| crystal | symmetry | case | theory | remark | result |
|---|---|---|---|---|---|
| one added water molecule (whole or as two hydroxyls) in amorphous In-Zn oxide (In:Zn = 1:2) | - | - | HISS | a learned potential made the glass; not checked against measurements, and a related check on crystals missed | standard deviation over sites beside voids of the energy as two hydroxyls less that as the whole molecule 0.48 eV |
| restructured amorphous Al2O3 bearing OH groups, of which 0.9 per nm² have been replaced with fluorine | - | 1.11 nm² cell | r2SCAN+rVV10 | one patch of a glass that a learned potential made | Q_Bader (mean) of added F bound to 1 Al -0.89 e; mean F-Al bond length for added F bonded to 1 Al 1.683 angstrom |
| bond-switching model of amorphous SiO2 at normal density | - | one H2 molecule, at one cell's bottleneck, centred 2.37 Å from the nearest atom of the undisturbed glass, closest contact H to O 2.23 Å | r2SCAN+rVV10 | this method missed its lab check on average over such films; the glass is a bond-switching model; what the saddle joins is unconfirmed | ETS − E_gas for permeation (TS: highest point of the easiest path through the glass, gas: free-gas reference state) 0.13 eV; migration energy Em (deepest site to the peak of the lowest-barrier path across the glass) 0.26 eV; ZPE-corrected minus uncorrected permeation barrier 0.11 eV |
| HfSiO4 | I41/amd | F on O's site next to Ti on Hf's site, charge +1, Cs symmetry, local vibrational mode: the only one, mainly a stretch of Si-F, in a phonon gap | RPBE at r2SCAN's lattice | its lab check passed, but had no case like this | ν_harm 731 1/cm |
| gaseous Mo(CO)2(PMe3) | - | name: dicarbonyl(trimethylphosphine)molybdenum | ωB97M-V//ωB97X-D3(BJ) | not checked against measurements | vertical IE 6.74 eV; adiabatic ionisation energy 6.34 eV; vertical EA 0.64 eV; EA_ad 0.69 eV; vertical detachment energy of the anion 0.73 eV |
| unimolecular decomposition of IrF2(g) to IrF(g) and F(g) | - | - | CCSD(T)//ωB97X-D3(BJ) | not checked against measurements | D_0 4.87 eV |
| NH3-aided reaction of SiF3-N(SiH3)2 (SiN cluster model) with liquid water to break the Si-N bond | - | 3 further explicit waters, etchant at 1 mol/L, associative path | ωB97M-V/SMD//B3LYP-D4 | this method missed its lab check; in ωB97M-V/SMD it lies below a neighboring minimum, so is no barrier from that side | free energy of the second transition state (2 hydrogen transfers) with respect to the isolated reactants at 25 °C 1.3 kJ/mol |
| gas-phase oxidative addition Rh(C2H4)2(acac) + NH3 → RhH(C2H4)2(acac)(NH2) | - | acac: acetylacetonate | PW6B95-D3(BJ)//ωB97X-D3(BJ) | the same calculation in ωB97M-V missed its lab check on transition metals' reaction enthalpies | enthalpy change of the reaction at 298 K 120.6 kJ/mol |
| gas-phase reaction SnCl3(OtBu) → SnCl3(OH) + Me2C=CH2 | - | - | ωB97M(2)//PBE0-D3(BJ) | not checked against measurements | ΔH^‡(298 K), single step 211.5 kJ/mol |
| clean Si(001)-(2×1) surface | - | band of the Si-Si stretch of Si bonded to three Cl and Si (mixed with the symmetric Si-Cl stretch of Cl bonded to Si; one mode per cell) at the reacting site after the step SiHCl3(g) → SiCl3* + H* (at the two atoms of one dimer (bare Si and bare Si)), 2.4 nm² cell | DFT (PBEsol) | not checked against measurements; the product may have lower forms | surface-normal component of the infrared intensity per cell 12 km/mol |
| auricupride (AuCu3) | - | r2SCAN structure | HSE06 + Boltzmann transport with a constant relaxation time | the same calculation in r2SCAN missed its lab check on Hall coefficients for a constant mean free path; the mean Hall coefficient's sign depends on the scattering that is assumed | low-field Hall coefficient R0 at T = 295 K 0.467 ×10⁻¹⁰ m³/C |
| CCl2Br + I⁺ + 2e⁻ channel in the electron ionization of gas-phase CCl2BrI | - | - | ωB97M-V//ωB97X-D3(BJ) | - | thermodynamic threshold energy at 0 K 11.90 eV |
| W(CO)6 on clean monoclinic HfO2(-111) | - | coverage 0.76 per nm², intact | HSE06-D3//r2SCAN+rVV10 | not checked against measurements | adsorption energy (negative if bound) -1.61 eV |
| AlN (aluminum nitride) | - | O_i defect, charge 0, atom: N with 1 O at 1.47 Å and 3 Al at 1.84 to 2.00 Å, 1.5 Å from the defect | PBEsol ΔSCF on r2SCAN geometries | such values missed their lab check | N 1s binding energy shift with respect to the pristine bulk 1.34 eV |
| self-trapped holes (a peroxide at charge +2) in amorphous In-Ga-Zn oxide (In:Ga:Zn = 2:3:1) | - | - | r2SCAN meta-GGA | a learned potential made the glass; not checked against measurements, and a related check on crystals missed | σ[ε(+2/0)] across sites at the VBM 0.21 eV; standard deviation of the (+2/0) charge transition level above the VBM, across sites at the top of the valence band 0.24 eV |
| amorphous InGaZnO4 (cooled at 3 K/ps) | - | O atom (bonded to 2 In and 2 Ga; 2.91 Å from the defect) at an O vacancy holding one H (charge +1; as H on metal; the missing O was bonded to 3 In; nearest metals In at 2.1 Å, In at 2.1 Å, In at 2.2 Å, Zn at 2.9 Å and Ga at 3.4 Å) | r2SCAN meta-GGA | not checked against measurements; a learned potential made the glass; without the cell's charged background, about 0.2 eV higher per unit of positive charge; with the core hole its sign may differ | initial-state ΔBE(O 1s) vs. the O mean in the defect-free film 0.69 eV; initial-state O 1s core-level binding energy shift relative to the same atom in the defect-free structure 0.20 eV |
| bare NiAl(110) | - | surface Al atom (bonded to 6 Ni and 3 Al, and to Cl of the adsorbate; 0.1 Å above the adsorbate-free surface's top heavy atom; one of 4 alike) beside intact adsorbed TiCl4, coverage 1.08 per nm² | RPBE ΔSCF on r2SCAN+rVV10 geometries | its lab check passed, but had no case like this | Al 2p3/2 binding energy shift relative to the substrate peak 0.39 eV |
| amorphous Ga-Zn mixed oxide with a molar Ga-to-Zn ratio of 2:1 | - | O atom (neighbours Ga at 1.85 Å (which has 4 O), Ga at 1.86 Å (4 O), Ga at 1.93 Å (3 O); 3.13 Å from the defect) at an O vacancy (charge 0; the missing O was bonded to 3 Ga; nearest metals Ga at 1.4 Å, Ga at 1.6 Å, Ga at 2.3 Å, Ga at 3.4 Å and Zn at 3.4 Å) | LAK on r2SCAN geometries | such values missed their lab check; a learned potential made the glass | oxygen-17 quadrupolar coupling C_Q 5.65 MHz; η (EFG) 0.19 |
| clean Ru(0001) surface | - | band of the Ru-C stretch of CH bonded to two C and Ru (mixed with the Ru-N stretch of NH bonded to C and Ru; the lower in wavenumber of 2 such; one mode per cell) at the reacting site after the step aniline → NHPh* + H* (aniline dissociates at a bond to H), 1.0 nm² cell | r2SCAN+rVV10 | the product may have lower forms | avg. bond length (stretching bonds) 2.167 angstrom; Cartesian interatomic force constant along the bond 6.7 eV/Å²; relative weight of the specified vibration in the band 44 % |
| In-Ga-Zn oxide (amorphous, 3:1:2 metal atomic ratio) | - | In atom (bonded to 4 O; 3.01 Å from the defect) at interstitial H (charge +1; as a hydroxyl; nearest metals Ga at 2.4 Å, In at 2.6 Å, In at 2.6 Å, Zn at 2.7 Å and In at 2.8 Å) | HSE06 on r2SCAN geometries | such values missed their lab check, which had only other elements; a learned potential made the glass | ¹¹⁵In nuclear quadrupole coupling constant (C_Q) 232 MHz |
| Br-covered Si(001)-2×1 | - | neutral C atom on Si's site, 2.36 nm² cell | rev-vdW-DF2//r2SCAN+rVV10 | r2SCAN+rVV10 missed its lab check | ΔE_seg (L9 → L1, surface layer), <0 favourable 0.57 eV; segregation energy from the ninth to the second atomic layer, negative if favourable -0.44 eV; E_seg, 9th → 3rd layer, between dimer rows (negative if favorable) 0.39 eV; segregation energy from the ninth to the third atomic layer (under a dimer row), negative if favourable -0.39 eV; segregation energy from the ninth to the fourth atomic layer (between the dimer rows), negative if favourable 0.25 eV; layer-9-to-layer-4 segregation energy, beneath-dimer-row position, negative values favour segregation -0.38 eV |
| a-Si:H with 10 at.% H (H12Si108 model) | - | reaction Si-H + H2O → Si-OH + H2 of one molecule with one Si-H bond, at one 1.5 Å bond picked for a low transition state, with the attacked Si bonded to H at 1.50, Si at 2.30, Si at 2.32 and Si at 2.32 Å, and the leaving H to 1 Si, at the transition state | r2SCAN+rVV10 | a learned potential made the glass | Bader charge on the attacked Si atom 0.94 e; Bader charge of the leaving hydrogen -0.55 e; Bader effective charge of the O atom originating from the molecule -1.36 e; partial charge (Bader) on the transferred H 0.50 e |
| [Ta(HCO3)(OH)4(H2O)] species in an aqueous medium | - | distorted octahedral, singlet, ligand bound by 1 O, protonated at O; ligand, in any protonation state: carbonate | ωB97M-V/SMD//B3LYP-D4 with no outer waters | - | IAO charge on Ta 2.01 e; intrinsic atomic orbital charge on the carbonate ligand -0.7 e; IAO charge per coordinated OH group (avg.) -0.37 e; net charge on the water ligand from IAO population analysis 0.19 e; IAO partial charge of the most positively charged hydrogen atom 0.443 e |
| the aqueous cleavage of the Si-Si bond of Si(SiH3)2(OH)-SiH3 (a cluster model of silicon) by two HF | - | 3 further explicit waters, etchant at 1 mol/L, its parts already together, associative path | LC-ωPBE-D3(BJ)/SMD//B3LYP-D4 | this method missed its lab check; in ωB97M-V/SMD it lies below a neighboring minimum, so is no barrier from that side | G_rel of the 3rd TS (2 H transfers, T = 25 °C, separated reactants as reference) 102.3 kJ/mol |